Simulation summary

- Ru(Me-amd)2(CO)2 adsorbed on Ru(0001) precovered with 1.3 Me-amd per nm², 1.59 nm² cell, Me-amd: N,N'-dimethylacetamidinate: r2SCAN+rVV10//rev-vdW-DF2 (remark: the same calculation in rev-vdW-DF2 missed its lab check on clean surfaces; the search may have missed a lower arrangement of the layer) adsorbate binding energy (negative = attractive) -4.97 eV, shift in adsorption energy vs. the clean surface (positive if weaker) 0.55 eV
- 2H-WSe₂ (P63/mmc) with 12.5% of the W atoms replaced by V (2.0×10²¹ cm⁻³), bulk layered structure, periodically repeated neutral impurities, r2SCAN+rVV10 lattice of the pure host, spin-orbit coupling not included: TASK on r2SCAN+rVV10 geometries (remark: not checked against measurements; the sampled k-points may miss some valleys) valence band maximum relative to the Fermi level in the undoped crystal with the same hole density and a uniform neutralising background 0.468 eV